{"compound": "Ta2Cr", "space_group": "I4/mmm", "system": "(001) surface, 19.3 Å film", "method": "DFT-LDA", "calculated band gap [eV]": 0.00}